DFT results

- KBa<sub>3</sub>Bi<sub>4</sub>O<sub>12</sub> (space group Im-3m, cubic): r2SCAN atomic volume 16.2 Å3/atom
- NaPtSb (space group F-43m): r2SCAN atomic volume 21.7 Å3/atom
- LiRaF<sub>3</sub> (space group P6<sub>3</sub>/mmc, hexagonal): r2SCAN atomic volume 13.5 Å3/atom
- Li<sub>2</sub>CaMg<sub>3</sub> (space group P6/mmm, hexagonal): r2SCAN atomic volume 25.4 Å3/atom
- TlZr<sub>3</sub>Se<sub>4</sub> (space group P-6m2, hexagonal): PBEsol atomic volume 22.9 Å3/atom
- Sr2ZnH6 (space group Fm-3m): r2SCAN+rVV10 atomic volume 11.6 Å3/atom
- In<sub>5</sub>Sn<sub>2</sub> (space group R-3m, rhombohedral): r2SCAN+rVV10 atomic volume 26.1 Å3/atom
- LiPHF<sub>5</sub> (space group P4/n, tetragonal): r2SCAN atomic volume 12.8 Å3/atom